DFT results

HgCdSe₂ [R3m, no. 160] by HSE06+SOC → smallest principal electron effective mass 0.051 mₑ, largest principal electron effective mass 0.058 mₑ, electron density-of-states effective mass 0.047 mₑ, conduction-band effective DOS at 300 K 2.6e+17 per cm³, hole effective mass 0.66 mₑ, hole effective mass along the lightest direction 0.58 mₑ
MgIr₆Ga₅ [Cmmm, no. 65] by DFT-r2SCAN → imaginary part of the interband dielectric function at 3 eV 14, imaginary part of the interband dielectric function at 5 eV 7.0
Hg₃AsS₄Br [P6₃mc, no. 186] by r²SCAN shifted to the HSE06 gap → long-wavelength limit of the optical refractive index n_∞ 2.54, ion-clamped dielectric constant 6.44, RI at 589 nm 2.77, birefringence in the long-wavelength limit 0.308, birefringence at 589 nm 0.415, direct-transition absorption onset at α = 1 × 10⁴ cm⁻¹ 2.62 eV
YRuPtGe₂ [I-4m2, no. 119] by DFT-r2SCAN → rigidity modulus 76.2 GPa, modulus of elasticity in tension 196 GPa, Poisson's ratio (μ) 0.28, theoretical density 9.95 g/cm3, incompressibility K 150 GPa, universal elastic anisotropy index 0.16
YbAgSb [Pnma, no. 62] by DFT-r2SCAN → unscreened intraband plasma energy 1.40 eV, minimum Drude plasma frequency over polarization directions 0.98 eV, lowest-energy plasmon 13.13 eV, absorptance averaged over the solar spectrum in the opaque limit 59 %, T_lum (film thickness 10 nm) 28 %, width of the hyperbolic frequency range 0.00 eV
MgNi₂O₄ [P-1, no. 2] by r²SCAN+U → Néel temperature 27 K, mean-field transition temperature T_MF 55 K, Curie–Weiss temperature 16 K, bandwidth of the spin-wave dispersion 33 meV, fastest spin-wave speed 2.7 km s⁻¹, spin-wave velocity along the slowest direction 0.65 km s⁻¹
Tl₃TmSb₂Se₆ [C2/m, no. 12] by r²SCAN+rVV10 → hole effective mass at 14° from the c axis 0.76 mₑ, effective mass of holes in the plane normal to that direction 1.1 mₑ
Y₄OsCl₄ [C2/c, no. 15], 189Os Mössbauer spectroscopy by r²SCAN+rVV10 → Os IS (vs. 189Ir source) -1.53 mm/s
Ca₂AuGa₁₂ [P4/mmm, no. 123] by DFT-r2SCAN → unscreened intraband plasma energy 4.73 eV, minimum Drude plasma frequency over polarization directions 2.01 eV, lowest-energy plasmon 13.67 eV, absorptance averaged over the solar spectrum in the opaque limit 36 %, T_lum (film thickness 10 nm) 14 %, width of the hyperbolic frequency range 0.00 eV
Zr₆In₂ON [I4/mmm, no. 139] by DFT-r2SCAN → imaginary part of the interband dielectric function at 0.5 eV 72, imaginary part of the interband dielectric function at 0.75 eV 42, imaginary part of the interband dielectric function at 1 eV 34, imaginary part of the interband dielectric function at 1.25 eV 22, imaginary part of the interband dielectric function at 1.5 eV 17, imaginary part of the interband dielectric function at 2 eV 20
Hf₃Ni₃As₄ [I-43d, no. 220] by DFT-r2SCAN → r2SCAN gap without SOC 1.02 eV
Ba₂YScO₅ [Cmc2₁, no. 36] by DFT-r2SCAN → electron mass parallel to the a-axis 0.43 mₑ, electron effective mass m_e* along the c direction 0.72 mₑ, electron effective mass along the b axis 1.9 mₑ
Na₂LiAsBr₆ [R3, no. 146] by r²SCAN+rVV10 → ⟨q_Bader⟩(Na) 0.87 e, ⟨q_Bader⟩(Li) 0.91 e, ⟨q_Bader⟩(As) 1.06 e, ⟨q_Bader⟩(Br) -0.62 e
Cs₂Ag₂SnTe₄ [Fmm2, no. 42] by r²SCAN+rVV10 shifted to the HSE06 gap → refractive index along the a axis at 589 nm 3.94, index of refraction along b at a wavelength of 589 nm 3.08, refractive index n_c at 589 nm 4.28
Co₂NiGa₃ [P4/mmm, no. 123] by DFT-r2SCAN → elastic constant C11 239 GPa, elastic constant C12 153 GPa, elastic constant C13 146 GPa, elastic constant C33 238 GPa, elastic constant C44 111 GPa, elastic constant C66 112 GPa
Sc₄Zn₂Ga₅ [P2/m, no. 10] by DFT-r2SCAN → mean ε2 over 800–2500 nm (interband only, no Drude term) 37